Calculated properties

AgLuO2 [P6_3/mmc] by HSE -> theoretical smallest direct gap 4.158 eV
C20H12N4NiS8 [P-1], at p = 4 GPa by HISS -> net moment 0.04 μB per atom
Sn4Au4YLa3 [C2/m] by HSE -> energy of formation -0.91 eV per atom
WC [P63/mmc] by DFT-LDA -> density of states within about 0.2 eV of the Fermi level 0.577 states/eV per atom
NbScO4 [Cmmm], +0.8% [100] uniaxial strain by DFT-LDA -> volume 11.6 Å³ per atom
OsMnBaO6 [P-31c] by HSE -> largest spin moment on one atom 2.896 μB
Ag4Pt4ScY3 [Cm], +3.6% [100] uniaxial strain by HSE -> volume 20.1 Å³ per atom
AlNi2PtSc4 [R-3m], under biaxial strain of -1% in the (0001) plane by r²SCAN -> volume 17.0 Å³ per atom
In4AgCuAu2Te8 [Amm2], under biaxial strain of +2% in the (001) plane by GGA-PBEsol -> energy relative to the unstrained cell 3.105 meV/atom, mean in-plane stress, positive in tension 0.832 GPa
ZnGeO3 [R32] by HSE -> theoretical band gap 3.69 eV
Ba4AsTe2Br [I4/mmm] by HSE -> theoretical band gap 1.45 eV
RuHf11 [Immm], under biaxial strain of -3.6% in the (010) plane by GGA-PBEsol -> volume 20.3 Å³ per atom
AuInS [R-3m] by PET-OMat-S (machine-learned potential) -> bulk modulus 28 GPa
TaCo2Al5 [I4/mmm] by r²SCAN+rVV10 -> volume 13.4 Å³ per atom
MnLiAgAsTe4 [I-4] by GGA-PBEsol -> net moment 0.50 μB per atom
Sc3InN4 [R3m] by r²SCAN -> theoretical band gap 2.16 eV